DFT results

r2SCAN predicts that Fe2Co3Ir7 (Cmmm) has a calculated energy band gap of 0.00 eV.